[r²SCAN+rVV10 with HSE06 band edges] BaCu₂S₂(101) [Pnma]/Pr₂O₂Te(101) [I4/mmm] interface (remark: 4f levels left out): VBO (film − the substrate) = -0.0600 eV, CBO (film − the substrate) = -0.275 eV
[HSE06+SOC] interface of GaAsP (P content 75%) with AlAsP (P content 12.5%), strained to GaAs (001): CBO (second layer − the first layer) = -0.102 eV, VBO (first layer − the second layer) = 0.426 eV, calculated band gap E_g of the first layer = 1.65 eV, calculated band gap E_g of the second layer = 1.97 eV